{"compound": "K4U3MoO12", "space_group": "I4/mmm, #139", "method": "DFT-HSE06", "sizes of the largest moments within atomic spheres (Mo) [μB]": 1.74, "sizes of the largest moments within atomic spheres (U) [μB]": 0.88}
{"compound": "Rb2(O2)Br2", "space_group": "P-3m1, #164", "method": "r2SCAN+rVV10 shifted to the HSE06 gap", "refractive index at 589 nm (across c)": 1.59, "refractive index at 589 nm (along c)": 1.62}
{"compound": "Ra2Al2O5", "space_group": "Ima2, #46", "method": "r2SCAN shifted to the HSE06 gap", "refractive index at long wavelengths": 1.91, "electronic permittivity": 3.65, "refractive index at 589 nm": 1.94, "birefringence at long wavelengths": 0.030, "birefringence at 589 nm": 0.032, "Abbe number": 38}
{"compound": "Rb5BrCl4", "space_group": "C2/m", "method": "r2SCAN+rVV10 shifted to the HSE06 gap", "refractive index at long wavelengths": 1.56, "electronic permittivity": 2.43, "refractive index at 589 nm": 1.58, "birefringence at long wavelengths": 0.001, "birefringence at 589 nm": 0.001, "Abbe number": 47}
{"compound": "Ca8Pd2Ag", "space_group": "Cm, #8", "method": "DFT-r2SCAN", "remark": "elastically unstable", "elastic constant (C46) [GPa]": 3.9}
{"compound": "Bi2F7", "space_group": "P21/m, #11", "method": "DFT-HSE06", "computed band gap [eV]": 2.8}
{"compound": "Cu2MnSnTe4", "space_group": "I-42m, #121", "method": "r2SCAN+rVV10", "gap slope with pressure [meV/GPa]": 24.0, "computed gap slope with log volume [eV]": -1.23, "computed least direct gap slope with log volume [eV]": -1.23, "log moment slope with log volume": 0.14, "hydrostatic bulk modulus [GPa]": 51.1}
{"compound": "CeFe3B2", "space_group": "Cmmm, #65", "method": "DFT-r2SCAN", "electrons per atom (filled shells, Ce 5d)": 2.7, "band centre from the Fermi level (filled shells, Ce 5d) [eV]": -2.88, "electrons per atom (filled shells, Ce 4f)": 1.1, "band centre from the Fermi level (filled shells, Ce 4f) [eV]": -0.99, "electrons per atom (filled shells, Fe 3d)": 6.7, "band centre from the Fermi level (filled shells, Fe 3d) [eV]": -2.44}
{"compound": "Y6Zn2S3", "space_group": "C2/m, #12", "method": "DFT-r2SCAN", "elastic constant (C46) [GPa]": 17.5}
{"compound": "Rb2IF5", "space_group": "P-1, #2", "method": "DFT-r2SCAN", "mean Bader charge (Rb) [e]": 0.91, "mean Bader charge (I) [e]": 1.90, "mean Bader charge (F) [e]": -0.74}
{"compound": "ZrPdGa", "space_group": "P-6m2, #187", "method": "DFT-r2SCAN", "resistivity times mean free path along worst axis [×10⁻¹⁶ Ω m²]": 24.8}
{"compound": "LaPd2Si2", "space_group": "I4/mmm, #139", "method": "DFT-r2SCAN", "colour CIELAB (L*)": 73, "colour CIELAB (a*)": 4, "colour CIELAB (b*)": 7, "colour CIELAB (C*)": 8}